Simulation summary

[r2SCAN] Sc6In2B in Fm-3m, cubic, partner: GaN(10-10), face: (1 1 1): r2SCAN-calculated adhesion work W_adh at the interface with GaN(10−10) = 2.61 J/m²
[r2SCAN] Ni2BeZn in P4/mmm, partner: GaN(10-10), face: (1 0 3): r2SCAN-calculated adhesion work W_adh at the interface with GaN(10−10) = 1.80 J/m², Wad/W_coh on GaN(10−10) (r2SCAN) = 0.41
[r2SCAN] Sc4CN3 in P4/mmm, tetragonal, partner: GaN(10-10): r2SCAN-calculated adhesion work W_adh at the interface with GaN(10−10) = 2.70 J/m², Wad/W_coh on GaN(10−10) (r2SCAN) = 1.05